First-principles data

crystal; case; functional; remark; result
Si(001)-(2×1) with all other surface sites capped by H; "reaction C2H4(g) → C2H4* (addition to dangling bonds; one C atom bonds to each site) at the two atoms of one dimer (bare Si and bare Si), surface supercell of 2.36 nm²"; HSE06-D3(BJ)//r²SCAN+rVV10 with a ωB97M-V cluster correction; not checked against measurements; "energy of adsorption before reaction, with negative values for bound states -0.66 eV; E(product) − E(separated reactants) -2.44 eV"
otherwise H-covered Si(110); "reaction SiHCl3(g) → SiHCl2* + Cl* (dissociative adsorption; SiHCl2 goes to the Ge atom and Cl to the Si atom) at two bonded surface atoms (bare Si and bare Ge), 1.25 nm² cell"; HSE06-D3(BJ)//r²SCAN+rVV10; not checked against measurements; "energy of adsorption before reaction, with negative values for bound states -0.53 eV; E(product) − E(separated reactants) -2.33 eV"
amorphous SiO₂ with 4.1×10¹⁴ F atoms/cm²; ligand transfer F* + BCl3 → Cl* + BFCl2, which hands Cl to a top Si atom (originally bonded to 3 O and 1 F), cell area 1.45 nm²; RPBE//r²SCAN+rVV10; "not checked against measurements; one patch of a glass that a learned potential made"; "energy of adsorption before the reaction step (negative if bound) 0.35 eV; ΔE (separated reactants → separated products) -0.02 eV; reaction energy to the adsorbed products, referenced to the separated reactants, excluding desorption 0.11 eV; energy of the desorbed gaseous product relative to its adsorbed state -0.13 eV"
bixbyite-structure In₂O₃(111) surface hydroxylated with 3.4 bridge-bonded OH per nm²; reaction O-H* + In(NMe2)3 → O-In(NMe2)2* + HNMe2 (first ligand exchange), surface supercell of 1.78 nm²; rev-vdW-DF2//r²SCAN+rVV10; not checked against measurements; "energy of adsorption before reaction, with negative values for bound states -2.63 eV; energy change from the separated reactants to the separated products, at the energetically preferred site found -1.91 eV"
Ge(111) with a monolayer of H (one on each outermost Ge atom); "etch step (*Ge)2GeF2 + HF(g) → (*Ge)GeF3 + *GeH (HF breaking the Ge-Ge back bond; once the site has reacted with 1 HF), in-plane cell area of 1.25 nm²"; r²SCAN+rVV10; not checked against measurements; "energy change on adsorption of the intact reactant (negative if bound) -0.44 eV; energy change on forming the product from the separated reactants -0.10 eV"
hydroxylated β-Ga₂O₃(010) with 5.8 terminal and 5.8 bridging OH/nm²; reaction O-H* + SnMe4 → O-SnMe3* + CH4 (first ligand exchange), surface supercell of 1.37 nm²; rev-vdW-DF2//r²SCAN+rVV10; not checked against measurements; "energy of adsorption before reaction, with negative values for bound states -0.49 eV; energy of the separated products relative to the separated reactants -0.97 eV; energy change from the separated reactants to the separated products, at the energetically preferred site found -1.09 eV; reaction energy to the adsorbed product state, referenced to the separated reactants, before desorption -1.13 eV; energy needed to release the adsorbed product into the gas phase 0.17 eV"
β-Si₃N₄(0001) surface with 6.0 NH₂/nm² and 6.0 NH/nm²; reaction N-H* + SiH3(NSi2H6) → N-SiH3* + disilazane (first ligand exchange), surface supercell of 1.50 nm²; rev-vdW-DF2//r²SCAN+rVV10; not checked against measurements; "energy of adsorption before reaction, with negative values for bound states -0.40 eV; energy of the separated products relative to the separated reactants -0.16 eV; reaction energy to the adsorbed product state, referenced to the separated reactants, before desorption -0.47 eV; energy needed to release the adsorbed product into the gas phase 0.31 eV"
bare MgO(100); reaction SiMe3(NMe2) → SiMe3* + NMe2* (dissociative adsorption), 1.41 nm² cell; r²SCAN+rVV10; not checked against measurements; "energy of adsorption before reaction, with negative values for bound states -0.87 eV; E(product) − E(separated reactants) 0.26 eV"
hydroxylated α-Al₂O₃ substrate, (0001) face, bridging OH site density 15.3 nm⁻²; reaction O-H* + Hf(NEtMe)4 → O-Hf(NEtMe)3* + HNEtMe (first ligand exchange), surface supercell of 1.37 nm²; RPBE//r²SCAN+rVV10; not checked against measurements; "energy of adsorption before reaction, with negative values for bound states 1.63 eV; energy change from the separated reactants to the separated products, at the energetically preferred site found -0.09 eV; reaction energy to the adsorbed product state, referenced to the separated reactants, before desorption 2.06 eV"
hydrogen-terminated 4H-SiC(0001) with one Si-H bond per top-layer Si atom; etch step (*C)3SiH + CF3(g) → (*C)3Si• + CHF3(g) (CF3• taking H), in-plane cell area of 0.98 nm²; HSE06-D3(BJ)//r²SCAN+rVV10 with a ωB97M-V cluster correction; "not checked against measurements; on the hexagonally stacked one of this polytype's two terraces"; "energy change on adsorption of the intact reactant (negative if bound) -0.15 eV; ΔE_rxn with reactants and products at infinite separation -0.66 eV; E(adsorbed products) − E(separated reactants) -0.78 eV; energy required to desorb the volatile reaction product 0.12 eV"
bare (10-10) surface of GaN; etch step PF3(g) → F (on 1 Ga) + PF2 (on 1 Ga and 1 N) (PF3 breaking its P-F bond), in-plane cell area of 0.99 nm²; rev-vdW-DF2//r²SCAN+rVV10; "not checked against measurements; the path starts from an adduct"; energy change on adsorption of the intact reactant (negative if bound) -0.49 eV
hydroxylated monoclinic HfO2(001), with 7.6 bridging OH per nm²; "reaction O-Hf(NEtMe)3* + H2O → O-Hf(NEtMe)2(OH)* + HNEtMe (co-reactant's ligand exchange; following O-H* + Hf(NEtMe)4 → O-Hf(NEtMe)3* + HNEtMe; the grafted Hf is bonded to two O and one OH of the surface), 1.06 nm² cell"; HSE06-D3(BJ)//r²SCAN+rVV10; not checked against measurements; "energy of adsorption before reaction, with negative values for bound states -0.90 eV; energy of the separated products relative to the separated reactants -0.38 eV; energy change from the separated reactants to the separated products, at the energetically preferred site found -1.13 eV; reaction energy to the adsorbed product state, referenced to the separated reactants, before desorption -1.04 eV; energy needed to release the adsorbed product into the gas phase 0.66 eV"
α-AlF3(01-12) with one added AlF3 unit; ligand transfer F* + BCl3 → Cl* + BFCl2, which hands Cl to the added Al atom (originally bonded to 5 F), 1.92 nm² cell; HSE06-D3(BJ)//r²SCAN+rVV10; not checked against measurements; "energy of adsorption before the reaction step (negative if bound) -0.97 eV; ΔE (separated reactants → separated products) -0.32 eV; reaction energy to the adsorbed products, referenced to the separated reactants, excluding desorption -0.71 eV; energy of the desorbed gaseous product relative to its adsorbed state 0.39 eV"
otherwise H-covered diamond(111); reaction H(g) + Cl* → HCl(g) (abstraction by a radical) at a surface C atom, a neighbouring C bears H, 0.88 nm² cell; ωB97M-V//r²SCAN+rVV10 with a CCSD(T) cluster correction; not checked against measurements; "energy of adsorption before reaction, with negative values for bound states 0.01 eV; energy of the separated products relative to the separated reactants -0.66 eV; reaction energy to the adsorbed product state, referenced to the separated reactants, before desorption -0.87 eV; energy needed to release the adsorbed product into the gas phase 0.21 eV"
hydroxylated monoclinic ZrO2(-111), with 4.5 bridging OH per nm²; "reaction O-Zr(NMe2)3* + H2O → O-Zr(NMe2)2(OH)* + HNMe2 (co-reactant's ligand exchange; following O-H* + Zr(NMe2)4 → O-Zr(NMe2)3* + HNMe2; the grafted Zr is bonded to two O of the surface), 1.33 nm² cell"; RPBE//r²SCAN+rVV10; not checked against measurements; "energy of adsorption before reaction, with negative values for bound states -0.54 eV; energy of the separated products relative to the separated reactants -0.92 eV; energy change from the separated reactants to the separated products, at the energetically preferred site found -1.41 eV; reaction energy to the adsorbed product state, referenced to the separated reactants, before desorption -0.27 eV; energy needed to release the adsorbed product into the gas phase -0.64 eV"
otherwise hydrogen-terminated silicon (001)-(2×1) with one antimony atom in the nearest equivalent top site not bonded to the reaction site; reaction SiHCl3(g) → SiHCl2* + Cl* (dissociative adsorption) at the two atoms of one dimer (bare Si and bare Si), H-free Sb, 2.36 nm² cell; r²SCAN+rVV10; not checked against measurements; "energy of adsorption before reaction, with negative values for bound states -0.39 eV; E(product) − E(separated reactants) -2.44 eV"